crystal, case, method, remark, computed mean energy of the Bi s level in the gap above the valence band edge [eV], computed Bi-s impurity band bottom relative to E_V [eV], "computed upper band edge of the Bi s-derived gap state, measured from the VBM [eV]", percentage occupation of the Bi s level in the gap [%], Bi localization of the in-gap Bi-s level [%]
"Bi-doped β-Ga2O3 (C2/m, 1.67% of Ga sites substituted, 6.3×10²⁰ cm⁻³)", "periodic array of neutral dopants, site beside 6 O, at the undoped r2SCAN lattice, no spin-orbit coupling", TASK on r²SCAN geometries, not checked against measurements, 1.35, 1.32, 1.36, 100, 28